PBEsol run on Al6TaTi (Cmmm, orthorhombic), neutral aluminum-on-titanium antisite, 32-atom cell finished: average outward displacement of the defect's nearest neighbors = 0.037 angstrom, largest displacement magnitude among host-lattice atoms = 0.045 angstrom
r2SCAN run on C2Ti3W (Ima2, orthorhombic), neutral carbon vacancy (next to 4 Ti and 2 W), 24-atom cell finished: average outward displacement of the defect's nearest neighbors = 0.000 angstrom, largest displacement magnitude among host-lattice atoms = 0.089 angstrom
r2SCAN run on B8Nb3Zr (P6/mmm, hexagonal), neutral zirconium-on-niobium antisite, 24-atom cell finished: average outward displacement of the defect's nearest neighbors = 0.016 angstrom, largest displacement magnitude among host-lattice atoms = 0.018 angstrom
PBE run on Li2NbO6Ta (R3, rhombohedral), neutral lithium-on-tantalum antisite, 40-atom cell finished: average outward displacement of the defect's nearest neighbors = 0.110 angstrom, largest displacement magnitude among host-lattice atoms = 0.270 angstrom
PBE run on zinc-blende AlP (F-43m), neutral P vacancy, 54-atom cell finished: average outward displacement of the defect's nearest neighbors = -0.146 angstrom, largest displacement magnitude among host-lattice atoms = 0.146 angstrom
PBEsol run on caustic soda (NaOH) (Pbcm, orthorhombic), neutral oxygen vacancy, 24-atom cell finished: average outward displacement of the defect's nearest neighbors = -1.096 angstrom, largest displacement magnitude among host-lattice atoms = 1.105 angstrom
rVV10 run on GeSe (Pnma), neutral Ge vacancy, under +2% of biaxial strain in the (100) plane, 32-atom cell finished: average outward displacement of the defect's nearest neighbors = -0.101 angstrom, largest displacement magnitude among host-lattice atoms = 0.357 angstrom
PBEsol run on ordered Ge0.5Si0.5O2 (Pmmm, orthorhombic), neutral silicon-on-germanium antisite (site 2 of 2), 36-atom cell finished: average outward displacement of the defect's nearest neighbors = -0.067 angstrom, largest displacement magnitude among host-lattice atoms = 0.081 angstrom
PBE run on zinc aluminate spinel (Fd-3m, cubic), neutral aluminum vacancy, 28-atom cell finished: average outward displacement of the defect's nearest neighbors = 0.195 angstrom, largest displacement magnitude among host-lattice atoms = 0.214 angstrom
PBE+D3(BJ) run on ordered GaTe0.25Se0.75 (P3m1, trigonal), neutral tellurium-on-selenium antisite (site 3 of 3), 32-atom cell finished: average outward displacement of the defect's nearest neighbors = 0.060 angstrom, largest displacement magnitude among host-lattice atoms = 0.061 angstrom
r2SCAN run on C5Nb2Si3 (Cm, monoclinic), neutral carbon vacancy (site 2 of 3), 30-atom cell finished: average outward displacement of the defect's nearest neighbors = -0.143 angstrom, largest displacement magnitude among host-lattice atoms = 0.281 angstrom
r2SCAN run on Al2InSb3 (P1, triclinic), neutral indium vacancy (site 1 of 2), 24-atom cell finished: average outward displacement of the defect's nearest neighbors = -0.192 angstrom, largest displacement magnitude among host-lattice atoms = 0.261 angstrom